Calculated properties

r²SCAN predicts that orthorhombic LaRe4GeSi (Amm2, No. 38) has a distance between the nearest rhenium and silicon atoms of 2.52 Å, a d_NN(Re–Re) of 2.55 Å, a distance between the nearest germanium and silicon atoms of 2.59 Å and a distance between the nearest lanthanum and germanium atoms of 3.22 Å.